## clean wurtzite ZnO(10-10), surface Zn atom (bonded to 3 O, and to Cl of the adsorbate; level with the adsorbate-free surface's top heavy atom; Zn-O 1.94 to 2.08 Å, Zn-adsorbate Cl 2.29 Å) beside reacted HCl (split into Cl (on Zn) and H (on O)), coverage 0.75 per nm²
HSE06 ΔSCF on r²SCAN+rVV10 geometries results
remark: its lab check passed, but had no case like this; other products may be lower
ΔE_B(Zn 2p3/2) relative to the substrate line: 0.91 eV